DFT results

transition-state theory on r2SCAN+rVV10 run on amorphous HfO2 with 6.7 OH per nm², reaction O-[C6H11]* + Ru(EtCp)2 → O-Ru(EtCp)* + [C6H11]EtCp (Ru(EtCp)2 = bis(ethylcyclopentadienyl)ruthenium) at a full inhibitor layer of 3-hexyne (bound by hexyne + H* → C6H11*; 2.5 per nm²), less one molecule per cell,, 1.19 nm² cell, gas at 10 Pa (remark: not checked against measurements; crowded by its periodic images; one patch of a glass that a learned potential made; with estimated vibrations) finished: log10(net TOF / s⁻¹) at 150 °C, without competing reactions = -31.5, log10(net TOF / s⁻¹) at 250 °C, without competing reactions = -25.8, log10(net TOF / s⁻¹) at 350 °C, without competing reactions = -22.0
PBEsol run on fully passivated Ge(100)-2×1 with one OH on each dimer atom along one side of the row and one H on each along the other, band of the O-H stretch of hydrogen-bonded OH bonded to Ge (one mode per cell) at the reacting site after the step O-H* + Hf(NMe2)4 → O-Hf(NMe2)3* + HNMe2, 1.3 nm² cell (remark: not checked against measurements; the product may have lower forms; rough, from few k-points) finished: per-cell infrared absorption intensity summed over x and y in the surface plane = 1400 km/mol
CCSD(T)//ωB97X-D3(BJ) run on the gas-phase dissociative electron attachment e⁻ + Nb(O)Me3 → Nb(O)Me2⁻ + CH3 (remark: not checked against measurements; some of this molecule's thresholds have a large triples correction; a ground state's spin is unsure) finished: 0 K thermochemical threshold energy = 2.09 eV
scalar-relativistic Hartree-Fock run on an isolated pair of neutral Hg and Bi atoms, lowest electronic state found, relative to the separate atoms (remark: not checked against measurements; lacks spin-orbit coupling, which matters here) finished: interatomic potential at 1.2 Å = 184.6 eV, interatomic potential at 1.3 Å = 121.7 eV, interatomic potential at 1.4 Å = 80.37 eV, interatomic potential at 1.5 Å = 53.39 eV, interatomic potential at 1.6 Å = 35.76 eV, interatomic potential at 1.8 Å = 16.48 eV
HSE06 run on substitutional N at the O site with added H near the interface between amorphous Al2O3 and bixbyite In2O3(001), 2.5 Å into the bixbyite In2O3 from interface 1 (remark: one site in one model; not checked against measurements) finished: E_bind of H (isolated-atom reference, positive = stable against loss of the atom), same charge 0 with and without the atom = 4.27 eV, binding energy relative to an isolated H atom with the Fermi level at the conduction band minimum of bixbyite In2O3 (positive = bound) = 3.53 eV
PBEsol run on ruthenium metal (P63/mmc), gold impurity atom on the (0001) facet, unreconstructed, with the A step (close-packed, with a square microfacet), on the vicinal (01-19) surface with terraces 10.5 Å wide on average, between A and B steps in turn, one Au per 8.1 Å of step, with Au in place of a top-layer Ru atom at the step's foot (remark: converged only to about 0.04 eV) finished: WF shift vs. the pristine surface = 0.00 eV
PBEsol run on a-Al8Mo3, melt-quenched (remark: a learned potential made the glass) finished: Mo–Mo distance of closest approach = 2.38 angstrom, shortest Mo–Al nearest-neighbor distance = 2.45 angstrom, Al–Al distance of closest approach = 2.45 angstrom
PBE0-D3(BJ)//ωB97X-D3(BJ) run on gas-phase dissociation ReO(NMe2) → ReO + NMe2 (remark: not checked against measurements; a ground state's spin is unsure; lacks the spin-orbit correction) finished: bond strength (BDE, 0 K) = 3.95 eV
HSE06+rVV10 on r2SCAN+rVV10 geometries run on one Ir atom on free-standing monolayer 1H-WSe2 with O in place of one Se of the upper face (remark: not checked against measurements; the saddle is unconfirmed; a trap on the path costs more to leave; from below, a trap on the path costs more to leave) finished: E_a for penetration of the sheet from above, from the landing site = 1.09 eV, crossing barrier from the lower face to the upper face, with the landed adatom as initial state = 1.47 eV
r2SCAN+rVV10 run on a single Mo adatom on one layer of pseudomorphic Pd on Mo(110) (remark: not checked against measurements; functionals disagree on its spin; the added element's arrangement is assumed) finished: lowest-barrier direction's hop activation energy = 0.309 eV, surface exchange barrier = 0.754 eV
scalar-relativistic r2SCAN run on single gas-phase pair of neutral Na and W atoms, lowest electronic state found, head-on collision, by centre-of-mass energy (remark: not checked against measurements; lacks spin-orbit coupling, which matters here) finished: turning-point distance for a collision energy of 1 eV = 2.110 angstrom, turning-point distance for a collision energy of 3 eV = 1.891 angstrom, turning-point distance for a collision energy of 10 eV = 1.576 angstrom, turning-point distance for a collision energy of 30 eV = 1.283 angstrom, turning-point distance for a collision energy of 100 eV = 0.989 angstrom
r2SCAN with half a core hole run on amorphous InGaZnO4, O atom (neighbours Ga at 1.82 Å (which has 4 O), Zn at 2.02 Å (5 O), In at 2.10 Å (6 O)), defect-free, quenched sample 5, 1 eV broadening, energy scale calibrated to ZnO's measured peak (remark: not checked against measurements; a learned potential made the glass) finished: cross section at the 1st of 3 maxima in the O K-edge NEXAFS spectrum = 1.19 Mb, σ_peak (O K-edge, 2nd of 3 peaks) = 1.00 Mb, σ_peak (O K-edge XAS, peak 3 of 3) = 0.69 Mb
r2SCAN+rVV10 run on a-Zn2SiO4, reaction Si-O + HF → Si-F + H-O of one molecule with one Si-O bond, at one 1.61 Å bond picked as typical, with the attacked Si bonded to 4 O, and the leaving O to 1 Si and 2 Zn at angles of 130° and 139° to the bond (remark: this method missed its lab check on reaction energies; a learned potential made the glass; other bonds change too; the search is unsure in glasses with a metal; the molecule splits at another bond first; the attacked bond doesn't fully break) finished: reaction energy ΔE referenced to the isolated molecule and the bare glass, negative if favorable = -0.31 eV
transition-state theory on PBE0-D3(BJ) run on gas-phase reaction AlHMe2 + NH3 → AlHMe(NH2) + CH4 (remark: not checked against measurements; the barrier from the reactants' complex may be much higher) finished: log10(k′/s⁻¹), with k′ the pseudo-first-order rate constant at 100 Pa co-reactant and 200 °C = 1.8, log10(k′/s⁻¹), with k′ the pseudo-first-order rate constant at 100 Pa co-reactant and 300 °C = 1.9, log10(k′/s⁻¹), with k′ the pseudo-first-order rate constant at 100 Pa co-reactant and 400 °C = 2.1
optB88-vdW//rev-vdW-DF2 run on SiF3N(CH3)2 surface species on a TaSi2(10-12) slab with silicon termination (remark: the same calculation in rev-vdW-DF2 missed its lab check) finished: adsorption energy E_ads (negative = bound) = -0.67 eV, E_f vs. CH4(g), NH3(g), SiH4(g), HF(g) and H2(g) = -3.45 eV
ωB97M-V//ωB97X-D3(BJ) run on gas-phase dissociation RhCp(CO)(PMe3)⁻ → RhCp(PMe3)⁻ + CO (remark: not checked against measurements; far from the other functionals; the ion is at best metastable; a dipole-bound anion wouldn't show in this basis) finished: dissociation energy at 0 K = 1.48 eV
one-shot HSE06 on r2SCAN+rVV10 orbitals and geometries run on antipolar Pbca ZrO2 (211) slab in vacuum (5 cation layers), indexed on a 10.1 × 5.3 × 5.1 Å cell, bare (remark: not checked against measurements) finished: γ_surf (mean of both faces) = 1.15 J/m², total energy relative to the bulk m-phase (P21/c) = 380.4 meV per cation, ΔE_bulk of the parent phase relative to the m-phase (P21/c) = 54.5 meV per cation
PBE0-D3(BJ)//ωB97X-D3(BJ) run on gas-phase dissociation Ir(thd)(CO)2 → Ir(CO)2 + thd, thd: 2,2,6,6-tetramethyl-3,5-heptanedionato (remark: not checked against measurements) finished: bond strength (BDE, 0 K) = 4.64 eV
RPBE//r2SCAN+rVV10 run on MgF2(110), reaction Mg* + 2 F* + 2 Ga(NMe2)3(g) → Mg vacancy + Mg(NMe2)2(g) + 2 GaF(NMe2)2(g) at a top Mg atom (originally bonded to 5 F), 1.58 nm² cell (remark: r2SCAN+rVV10 missed its lab check on which materials etch) finished: overall reaction energy, normalized per atom removed = 5.43 eV
scalar-relativistic LDA run on an isolated pair of neutral Mg and Y atoms, lowest electronic state found, relative to the separate atoms (remark: not checked against measurements) finished: interatomic potential at 0.2 Å = 8843.9 eV, interatomic potential at 0.25 Å = 5499.6 eV, interatomic potential at 0.3 Å = 3582.9 eV, interatomic potential at 0.35 Å = 2446.9 eV, interatomic potential at 0.4 Å = 1745.7 eV, interatomic potential at 0.45 Å = 1289.0 eV
r2SCAN-D4//ωB97X-D3(BJ) run on Hf + SH dissociation channel of the isolated Hf(SH) molecule (remark: not checked against measurements; an atom's spin-orbit lowering may be too small; the neutral has a lower form) finished: bond strength (BDE, 0 K) = 3.83 eV
r²SCAN run on W (Im-3m), free-standing 0.67 nm thick (110) film, 3 atomic layers, with 7 Cl atoms/nm² adsorbed in an ordered layer on the top face (remark: this method missed its lab check on elements' work functions) finished: average work function of the top and bottom surfaces = 4.66 eV
HSE06 (partly with r2SCAN force constants) + T-matrix and Boltzmann transport run on 4H-carborundum (P63mc), W_C, 4H polytype, hexagonal (h) C site, neutral, W relaxed off the site, like an interstitial beside a vacancy, 1e20 defects/cm³, 300 K, relaxation-time approximation (remark: the same calculation in r2SCAN missed its lab check; from a small supercell, whose images affect the defect strongly) finished: frequency up to which the spectral thermal conductivity integrates to 50% of κ_lat = 2.1 THz, phonon mean-free-path threshold below which 50% of heat conduction occurs = 980 nm
PBE0-D3(BJ)//ωB97X-D3(BJ) run on reactant complex of the gas-phase reaction MoO2Br2 + Si(OH)(NH2)3 → MoO2(OSi(NH2)3)Br + HBr, singlet; second reactant: a molecular model of a silanol on nitride; surface modeled: silicon nitride (remark: not checked against measurements) finished: relative enthalpy at 298 K (vs. separated reactants) = -81.2 kJ/mol